Simulation summary

The reaction Mo(CO)6 → MoC6O6* (in which its C bonds to the surface's O) on bare a-HfO2 (1.19 nm² cell) was studied in ωB97M-V//r2SCAN+rVV10 (remark: r2SCAN+rVV10 missed its lab check on barriers; one patch of a glass that a learned potential made), where its activation barrier (from the adsorbed state) equals 0.63 eV and its transition-state energy (relative to the separated reactants) equals -0.59 eV.